Calculated properties

Task: estimate the DFT-PBEsol result for BNi2Pd (space group No. 63).
Answer: formation enthalpy -0.26 eV atom⁻¹

Task: estimate the r²SCAN+rVV10 result for CdCl2OPb (space group No. 14).
Answer: formation enthalpy -1.43 eV atom⁻¹

Q: What does DFT-r2SCAN give for C2GeSi5Sn2 (space group No. 8)?
A: The formation enthalpy is 0.23 eV atom⁻¹.

Q: What does DFT (LDA) give for As2Ca6Ni (space group No. 189) (remark: doubtful: it includes the strain energy of another functional's geometry)?
A: The formation enthalpy is -0.65 eV atom⁻¹.

Task: estimate the DFT-HSE06 result for OZr3 (space group No. 167) (remark: doubtful: it includes the strain energy of another functional's geometry).
Answer: formation enthalpy -1.48 eV atom⁻¹

Task: estimate the DFT-PBEsol result for ordered BaS0.5Te0.5 (space group No. 59).
Answer: formation enthalpy -1.93 eV atom⁻¹

Task: estimate the DFT-r2SCAN result for Cu2GaGeLa (space group No. 129).
Answer: formation enthalpy -0.57 eV atom⁻¹

Task: estimate the PET-MAD-S 1.6 (machine-learned potential) result for In2NbRh4V3 (space group No. 38).
Answer: formation enthalpy -0.43 eV atom⁻¹

Task: estimate the DFT-PBEsol result for IrTa8 (space group No. 139).
Answer: formation enthalpy -0.19 eV atom⁻¹

Task: estimate the MACE-MPA-0 (machine-learned potential) result for C3O9PbSr2 (space group No. 5).
Answer: formation enthalpy -2.15 eV atom⁻¹

Q: What does SevenNet-l3i5 (machine-learned potential) give for Na4In4AsP3 (space group P1)?
A: The formation enthalpy is -0.34 eV atom⁻¹.

Q: What does DFT-PBEsol give for PS4Sb (space group No. 20)?
A: The formation enthalpy is -0.21 eV atom⁻¹.

Task: estimate the r²SCAN+D3(BJ) result for GaIn5Se6 (space group No. 8).
Answer: formation enthalpy -0.66 eV atom⁻¹

Q: What does DFT-PBEsol give for ordered Sn0.25Ge0.75 (space group No. 63)?
A: The formation enthalpy is 0.03 eV atom⁻¹.

Q: What does DFT-HSE06 give for ordered Ga0.6Al0.4As (space group No. 12) (remark: doubtful: it includes the strain energy of another functional's geometry)?
A: The formation enthalpy is -0.13 eV atom⁻¹.

Q: What does HSE06+D3(BJ) give for S4Te2W3 (space group No. 8) (remark: doubtful: it includes the strain energy of another functional's geometry)?
A: The formation enthalpy is -0.66 eV atom⁻¹.

Task: estimate the PET-OMAD-S (machine-learned potential) result for Pb3S2Sn2Te3 (space group No. 8).
Answer: formation enthalpy -0.40 eV atom⁻¹

Q: What does rev-vdW-DF2 give for AlFe3Nb2 (space group No. 194) (remark: doubtful: it includes the strain energy of another functional's geometry)?
A: The formation enthalpy is -0.28 eV atom⁻¹.

Task: estimate the PBEsol+D4 result for Ba3O2S3Si (space group No. 35).
Answer: formation enthalpy -2.27 eV atom⁻¹

Q: What does MS-B86bl give for In3S2Se2 (space group No. 12) (remark: doubtful: it includes the strain energy of another functional's geometry)?
A: The formation enthalpy is -0.43 eV atom⁻¹.

Task: estimate the r²SCAN+rVV10 result for CoInNi2Sb (space group No. 187).
Answer: formation enthalpy 0.00 eV atom⁻¹

Q: What does DFT (LDA) give for AlBa2Zn7 (space group No. 115) (remark: doubtful: it includes the strain energy of another functional's geometry)?
A: The formation enthalpy is -0.15 eV atom⁻¹.

Q: What does DFT-r2SCAN give for HfNb2Sb (space group No. 63)?
A: The formation enthalpy is -0.34 eV atom⁻¹.

Q: What does DFT-PBEsol give for InBi (space group P-6m2)?
A: The formation enthalpy is 0.04 eV atom⁻¹.

Task: estimate the PET-OMat-S+D3(BJ) (machine-learned potential) result for Bi4Cl4S3Se (space group No. 6).
Answer: formation enthalpy -0.84 eV atom⁻¹

Q: What does MACE-MPA-0+D3(BJ) (machine-learned potential) give for H3LiOS (space group No. 12)?
A: The formation enthalpy is -0.94 eV atom⁻¹.

Q: What does DFT-HSE06 give for NiAs-type MgSe (space group No. 194)?
A: The formation enthalpy is -1.39 eV atom⁻¹.
When MgSe (phase not stated) is measured, the formation enthalpy is -272.9 kJ/mol.

Q: What does DFT-r2SCAN give for Nb6S3SeSi3Te2 (space group No. 157) (remark: doubtful: it includes the strain energy of another functional's geometry)?
A: The formation enthalpy is -0.62 eV atom⁻¹.

Task: estimate the DFT-HSE06 result for CaAuCuGe2 (space group I-4m2) (remark: doubtful: it includes the strain energy of another functional's geometry).
Answer: formation enthalpy -0.41 eV atom⁻¹

Task: estimate the PET-OMat-S (machine-learned potential) result for CuFeNiPd8 (space group No. 8).
Answer: formation enthalpy -0.06 eV atom⁻¹

Task: estimate the DFT-r2SCAN result for Bi2PSbSn2Zn2 (space group No. 1) (remark: doubtful: it includes the strain energy of another functional's geometry).
Answer: formation enthalpy -0.05 eV atom⁻¹

Task: estimate the mBEEF result for Cd2Hg2S3Se (space group Pm).
Answer: formation enthalpy -0.46 eV atom⁻¹